crystal & symmetry & case & method & surface energy σ [J/m^2] \\
\hline
La$_3$Mg$_4$Cd$_4$Hf$_2$Ta$_3$O$_{24}$ & #1 & (10$\bar{1}$) facet & r2SCAN & 1.28 \\